Simulation summary

[diffusion Monte Carlo on cohesion (with LDA's fixed nodes, against r2SCAN)] Na2BO2(OH) in No. 62: DMC correction to the cohesive energy = -0.05 eV per atom
[diffusion Monte Carlo on cohesion (with LDA's fixed nodes, against r2SCAN)] Ba6N3Br2F in No. 12: DMC correction to the cohesive energy = -0.12 eV per atom